Calculated properties

Task: estimate the DFT-PBEsol result for Ba2FeNbO6 (P4/mmm) (P4/mmm chemical order, 67% hetero-pairs).
Answer: density of states within about 0.4 eV of the Fermi level 0.211 states/eV per atom, spin polarisation near the Fermi level -39.84 %, largest spin moment on one atom 3.561 μB and energy relative to the P4/mmm order with 33% unlike pairs 4.025 meV/atom

Q: What does DFT-PBEsol give for PdNi6Cu2Sn3 (P-3m1) (at p = 3 GPa)?
A: The density of states within about 0.4 eV of the Fermi level is 0.550 states/eV per atom.

Task: estimate the DFT (LDA) result for RuO2 (Pa-3).
Answer: density of states within about 0.4 eV of the Fermi level 0.464 states/eV per atom, shear modulus (Hill average) 171.9 GPa, Young's modulus (Hill average) 441.0 GPa, elastic constant C11 539.4 GPa, elastic constant C12 238.3 GPa and elastic constant C44 187.8 GPa
When RuO2 (Pa-3) is measured, the C44 is 144 GPa (cubic Pa-3, Brillouin scattering).

Task: estimate the DFT-PBEsol result for Nb2CN (Pmm2).
Answer: density of states within about 0.4 eV of the Fermi level 0.420 states/eV per atom

Task: estimate the DFT-PBEsol result for Ge (I4/mmm) (started as I4/mmm).
Answer: density of states within about 0.4 eV of the Fermi level 0.447 states/eV per atom and energy relative to the diamond structure 249.5 meV/atom

Task: estimate the DFT (LDA) result for Zr3Al3C5 (P63/mmc).
Answer: density of states within about 0.4 eV of the Fermi level 0.096 states/eV per atom

Task: estimate the DFT-PBE result for Mo2CoNiP2 (P-62m) (+1% biaxial strain in the (0001) plane, other dimensions held).
Answer: density of states within about 0.4 eV of the Fermi level 0.678 states/eV per atom, energy relative to the unstrained cell 4.171 meV/atom and mean in-plane stress, positive in tension 5.592 GPa

Task: estimate the DFT-PBEsol result for Nb6WC2N5 (P3m1) (biaxially strained by +0.5% in the (0001) plane).
Answer: density of states within about 0.4 eV of the Fermi level 0.296 states/eV per atom, energy relative to the unstrained cell 1.205 meV/atom and mean in-plane stress, positive in tension 3.630 GPa

Q: What does GFN1-xTB (tight binding) give for W2MoReS8 (Pmm2) (remark: doubtful: it relaxed to a cell whose proportions differ from the given one's by over 8%)?
A: The density of states within about 0.4 eV of the Fermi level is 0.216 states/eV per atom, the shear modulus (Hill average) is 26.08 GPa and the Young's modulus (Hill average) is 67.55 GPa.

Task: estimate the DFT-r2SCAN result for Na2LiNi3O6 (P-1) (biaxially strained by -3% in the (010) plane).
Answer: density of states within about 0.4 eV of the Fermi level 0.191 states/eV per atom, spin polarisation near the Fermi level 99.88 % and largest spin moment on one atom 0.862 μB

Task: estimate the DFT-PBEsol result for Ti3NbCo8 (P-4m2) (uniaxial strain ∥ [110]: +2%, transverse dimensions constant).
Answer: density of states within about 0.4 eV of the Fermi level 1.464 states/eV per atom, energy relative to the unstrained cell 4.939 meV/atom and uniaxial stress, positive in tension 6.988 GPa

Q: What does PBE+D3(BJ) give for Mo3ReS6Se2 (P-6m2) (uniaxially strained by +1% along [1-100])?
A: The density of states within about 0.4 eV of the Fermi level is 0.241 states/eV per atom, the spin polarisation near the Fermi level is 18.28 %, the largest spin moment on one atom is 0.313 μB, the energy relative to the unstrained cell is 0.774 meV/atom and the uniaxial stress, positive in tension is 1.403 GPa.